a free-standing (0001) film of 7 cation layers cut from α (corundum, R-3c) Al2O3, indexed on a 4.8 × 4.8 × 13.0 Å cell, 2×2 cell, bare, doped with 2 N for O and 1 O vacancy per 78 Å² cell, dopants in the middle layers
functional: one-shot HSE06 on r2SCAN+rVV10 orbitals and geometries
remark: not checked against measurements
E_sol (NH3 in, H2O out): 4.467 eV per N